First-principles data

According to full matrix elements in PBEsol, on HSE06's bands, BaSe2 (C2/c) (remark: not converged) has an electron mobility from full matrix elements of 31 cm²/(V s).
At the Boltzmann equation in r2SCAN level, zinc(II) oxide (ZnO) (P6_3mc) shows a share of the lattice thermal conductivity that is tunnelling between modes at 300 K by the Boltzmann equation in r2SCAN of 0.84 %, a ratio of the best direction's lattice thermal conductivity to the worst's at 300 K by the Boltzmann equation in r2SCAN of 1.01, a lattice thermal conductivity in its worst direction at 300 K by the Boltzmann equation in r2SCAN of 36.90 W/(m K), a mean width of the phonons, as a share of their frequency, at 300 K by the Boltzmann equation in r2SCAN of 0.74 % and a mean lattice thermal conductivity at 300 K by the Boltzmann equation in r2SCAN of 37.23 W/(m K). Experiment gives ZnO (wurtzite, P63mc) a thermal conductivity of 60 W/(m K) (300 K).
According to HSE, Cs2MgGeTe4 (C2) has a computed band gap of 1.99 eV.
At the Boltzmann equation in r2SCAN level, Mg6GeO8 (Fm-3m) (temperature: 300) shows a mean lattice thermal conductivity in r2SCAN at 300 K of 14.9 W/(m K), a lattice thermal conductivity in its worst direction at 300 K by the Boltzmann equation in r2SCAN of 14.93 W/(m K), a ratio of the best direction's lattice thermal conductivity to the worst's at 300 K by the Boltzmann equation in r2SCAN of 1.00, a mean width of the phonons, as a share of their frequency, at 300 K by the Boltzmann equation in r2SCAN of 1.11 % and a share of the lattice thermal conductivity that is tunnelling between modes at 300 K by the Boltzmann equation in r2SCAN of 4.14 %.
At the r²SCAN level, Sr4LaBiTe4 (I4/m) shows a bulk modulus of 37 GPa.
According to HSE, SrMg2Ga2N4 (P4/m) has a computed band gap of 2.87 eV.
At the derived from AMSET without the carriers' screening of phonons (r2SCAN's bands fitted to HSE06's, with spin-orbit coupling), and from the phonons' Boltzmann equation (r2SCAN) level, indium monosulfide (InS) (Pbca) (temperature: 300) shows a peak figure of merit with holes at 600 K for the lattice scaled from 300 K of 0.080.
According to G0W0 from r2SCAN, zincblende aluminum nitride has a computed excess of the least direct gap over the band gap by G0W0, before the exciton of 0.97 eV.